First-principles data

HSE06-D3(BJ)//r2SCAN+rVV10 predicts that the reaction Cl* + H* → HCl(g) (recombinative desorption) at neighbouring atoms of two dimers in one row (Si-Cl and Si-H) on H-terminated Si(001)-(2×1) apart from the reaction site, with one Ge atom in the nearest equivalent top-layer site not bonded to the reaction site (2.36 nm² cell) (remark: not checked against measurements) has an energy of reaction to the separated products of 3.15 eV, a ΔE$_{rxn}$ (adsorbed products, before desorption) of 3.07 eV and an energy required to desorb the gaseous product of 0.09 eV.

rev-vdW-DF2 gives the dissociation of SiH$_3$OCH(CH$_2$N(CH$_3$)$_2$)(CH$_3$)* into dmap* and SiH$_3$* on the Ni-terminated δ-Ni$_2$Si(100) surface (axes b < a < c) (dmap: 1-dimethylamino-2-propoxide) (remark: not checked against measurements) an energy of reaction with all species adsorbed separately of -0.01 eV.

optB88-vdW//r2SCAN+rVV10 gives the reaction [O]* + Mo(CO)6 → [O]Mo(CO)5* + CO at a full inhibitor layer of butanoic acid (bound by nPrCOOH → C4H7O* + O* + ½ H2; 3.9 per nm²), less one molecule per cell, on clean Mo(110) surface (1.54 nm² cell) (remark: not checked against measurements; other bonds change too) a reaction energy to the adsorbed products, relative to the separated reactants of -1.21 eV and a reaction energy from the separated reactants to the separated products of -0.44 eV.

r2SCAN+rVV10//rev-vdW-DF2 gives scission of chemisorbed CH$_3$CHNCH$_3$ into adsorbed CH$_3$CNCH$_3$ and adsorbed H on CsCl-type RuSi(110) with Ru/Si termination (remark: not checked against measurements) an energy of reaction with all species adsorbed separately of 0.01 eV.

r2SCAN+rVV10 predicts that the reaction BuSH → SH* + C4H9* (BuSH = butanethiol) on Ru(0001) with 1 ML of H in fcc hollow sites (1.01 nm² cell) (remark: not checked against measurements) has an energy of the adsorbed products relative to the separated reactants, with surface annealing of -0.05 eV.

rev-vdW-DF2 gives the reaction Al(hfac)I2* → AlI2* + hfac* on Al-terminated θ-CuAl2(001) (hfac: hexafluoroacetylacetonate) (remark: this method puts whole depositions too far uphill; an adsorbate has partly split; the surface itself rearranges) an energy of reaction with all species adsorbed separately of -0.16 eV.

optB88-vdW//rev-vdW-DF2 gives the reaction cyclo[CH2CHCHCHCHCH]* → C6H6* + H* on Si-terminated C54-TiSi2(111) (remark: not checked against measurements) an energy of reaction with all species adsorbed separately of -0.62 eV.

r2SCAN+rVV10 gives the etch step (*Ge)2(*GeBr)GeBr → (*Ge)2GeBr2 + *Ge (Br moving from its neighbour; once the site has reacted with 1 Br2) on bare Ge(100) slab with p(2×2) buckled dimer rows (1.28 nm² cell) (remark: not checked against measurements; other bonds change too; the product isn't quite the equation's) a reaction energy of 0.28 eV.

optB88-vdW//rev-vdW-DF2 gives loss of one Cl atom from adsorbed SiCl$_2$I to the surface, forming SiClI* and Cl*, on Si-terminated NbSi$_2$(10$\bar{1}$2) (remark: not checked against measurements) an energy of reaction with all species adsorbed separately of -0.23 eV.

r2SCAN+rVV10 gives the reaction [C4H9S]* + Hf(NEtMe)4 → NEtMe* + [C4H9S]Hf(NEtMe)3 (Hf(NEtMe)4 = tetrakis(ethylmethylamido)hafnium) at a full inhibitor layer of butanethiol (bound by BuSH + OH* → C4H9S* + H2O; 3.3 per nm²), less one molecule per cell, on non-crystalline HfO$_2$ with 6.7 surface OH groups per square nanometer (1.19 nm² cell) (remark: not checked against measurements; one patch of a glass that a learned potential made; the separated products may be too high) a reaction energy from the separated reactants to the separated products of 1.35 eV.

r2SCAN+rVV10//rev-vdW-DF2 gives loss of one Cl atom from adsorbed SiCl$_2$N(CH$_3$)$_2$ to the surface, forming SiClN(CH$_3$)$_2$* and Cl*, on Si-terminated CoSi$_2$(111) (remark: not checked against measurements) an energy of reaction with all species adsorbed separately of 0.23 eV.

RPBE//rev-vdW-DF2 gives the decomposition of adsorbed cyclo[CH(SiH$_3$)CHCHCHCH] to adsorbed cyclo[CH(SiH$_2$)CHCHCHCH] and adsorbed H on Si-terminated PtSi(011) (cell axes b < a < c) (remark: not checked against measurements) an energy of reaction with all species adsorbed separately of -0.64 eV.

RPBE//rev-vdW-DF2 predicts that the CH$_3$CH(CH$_3$)NC(CH$_3$)NC(CH)CH$_3$* fragmentation step giving CH$_3$CH(CH$_3$)NC(CH$_3$)N* + CH$_3$CCH* on a CoSi(100) slab with an Co/Si mixed termination (remark: not checked against measurements) has an energy of reaction with all species adsorbed separately of -0.37 eV.

r2SCAN+rVV10//rev-vdW-DF2 predicts that the surface reaction cyclo[CH$_2$CHCHCHCHCHCHCH](ads) → cyclo[CHCHCHCHCHCHCHCH](ads) + H(ads) on Cu(111) (remark: not checked against measurements) has an energy of reaction with all species adsorbed separately of -0.29 eV.

rev-vdW-DF2 gives CHOH(ads) → HCO(ads) + H(ads) on Al$_3$Sc(111) with mixed Al/Sc termination (remark: not checked against measurements) an energy of reaction with all species adsorbed separately of -0.63 eV.

RPBE//rev-vdW-DF2 gives the splitting of adsorbed HCN into adsorbed CN and one hydrogen adatom on the silicon-terminated (210) face of TiSi (axis lengths b < c < a) (remark: not checked against measurements) an energy of reaction with all species adsorbed separately of 0.35 eV.

r2SCAN+rVV10//rev-vdW-DF2 predicts that the surface reaction Ir(C$_2$H$_5$)(CO)$_3$(ads) + H(ads) → Ir(CO)$_3$(ads) + C$_2$H$_6$(ads) on Ir(111) (remark: this method puts whole depositions too far uphill; a ligand is bound by another atom than usual) has an energy of reaction with all species adsorbed separately of 0.39 eV.

rev-vdW-DF2 predicts that the reaction CH3CH(C)CH3* → CH3C(C)CH3* + H* on Al-terminated γ-TiAl(110) (remark: not checked against measurements) has an energy of reaction with all species adsorbed separately of -0.03 eV.

optB88-vdW//rev-vdW-DF2 predicts that the reaction Ti(N(CH3)2)2Cl* → Ti(N(CH3)2)2* + Cl* on N/Ti-terminated TiN(100) (remark: this method puts whole depositions too far uphill) has an energy of reaction with all species adsorbed separately of 0.72 eV.

rev-vdW-DF2//r2SCAN+rVV10 gives the reaction NH2* + H* → NH3(g) (recombinative desorption) at two neighbouring top atoms (Ga-NH2 and Ga-H) on otherwise H-covered GaN(0001) (H on three top atoms in four, 1.05 nm² cell) (remark: not checked against measurements; the surface rearranged as it relaxed) an energy of reaction to the separated products of 2.64 eV, a ΔE$_{rxn}$ (adsorbed products, before desorption) of 0.96 eV and an energy required to desorb the gaseous product of 1.68 eV.

r2SCAN on r2SCAN+rVV10 geometries predicts that the reaction Si-CH3 + HCl → Si-Cl + CH4 of one molecule with one Si-CH3 bond in organosilicate glass (SiCOH) with one methyl group to each Si (modelled as Si22C22O33H66) (lowest found in a search over such bonds) (remark: the same calculation in r2SCAN+rVV10 missed its lab check on reaction energies; the glass is a bond-switching model) has an overall reaction energy from the separated molecule and glass to the reacted glass and gaseous by-product (negative if exothermic) of -1.25 eV.

rev-vdW-DF2//r2SCAN+rVV10 gives the reaction HCOOH → O2CH* + H* (by O-H scission, opening one of the surface's Si-O bonds) on non-crystalline SiO$_2$ with 4.1 surface OH groups per square nanometer (1.45 nm² cell) (remark: not checked against measurements; one patch of a glass that a learned potential made; the slab has a lower form) an energy of the adsorbed products relative to the separated reactants, with surface annealing of -0.97 eV.

optB88-vdW//rev-vdW-DF2 predicts that the transfer of one hydrogen atom from adsorbed (CH3)2NNH2 to the Mo/N-terminated β-Mo2N(001) surface to leave adsorbed CH3N(CH2)NH2 (remark: not checked against measurements) has an energy of reaction with all species adsorbed separately of -0.43 eV.

rev-vdW-DF2//r2SCAN+rVV10 gives the reaction [C4H3N]H* + HfCp(NMe2)3 → [C4H3N]Hf(C5H5)(NMe2)2* + HNMe2 (HfCp(NMe2)3 = (cyclopentadienyl)tris(dimethylamido)hafnium) at a full inhibitor layer of pyrrole (bound by pyrrole → C4H4N* + ½ H2; 4.7 per nm²), less one molecule per cell, on clean W(110) surface (1.48 nm² cell) (remark: not checked against measurements) a reaction energy to the adsorbed products, relative to the separated reactants of -0.40 eV and a reaction energy from the separated reactants to the separated products of -0.18 eV.